DFT results

When the (110) facet of CrFeNiCu [P4mm] (thickness t = 6.9 Å) is calculated with PBEsol, the spin polarization around the Fermi energy is -24.60 % and the largest local spin magnetic moment μ$_{spin}$ is 2.842 μB. We ran PBE on a neutral N vacancy (site 2 of 2) in beta-Ge3N4 [P63/m] (28-atom cell) and found that its average outward displacement of the defect's nearest neighbors is -0.101 Å and its largest displacement of a host atom is 0.103 Å.